DFT results

Q: What does rev-vdW-DF2 give for atomic O adsorbed on Ru(0001) precovered with 7.9 O per nm² (1.02 nm² cell)?
A: The shortest interfacial O–Ru bond, adsorbate O to surface Ru is 1.97 Å.